{"formula": "ScRu2B3", "sg": "Cmcm", "xc": "GGA-PBEsol", "shear elastic modulus [GPa]": 157, "modulus of elasticity [GPa]": 393}